r²SCAN on r²SCAN+rVV10 geometries predicts that a slab model of the orthorhombic Pca21 HfO₂ (100) surface (free-standing, 6 cation layers) (lanthanum substituted for hafnium in the outermost cation layer, 2 La and 1 oxygen vacancy per 51 Å² (1×2) cell, bare surfaces, polar axis along c) (remark: the same calculation in r2SCAN+rVV10 missed its lab check; the doped film is only metastable; the doped film is only metastable with the dopants in the middle) has a segregation energy from the film's middle (negative if favorable) of -1.469 eV per La. one-shot HSE06 on r²SCAN+rVV10 orbitals and geometries gives a free-standing (-111) film of 6 cation layers cut from monoclinic (P21/c) Hf0.5Zr0.5O2 (Hf and Zr in alternate planes, bare, doped with 2 La for Hf and 1 O vacancy per 44 Å² cell, dopants in the second cation layer) (remark: the same calculation in r2SCAN+rVV10 missed its lab check; includes a move of the O vacancy to the surface) a segregation energy from the film's middle (negative if favorable) of -0.365 eV per La.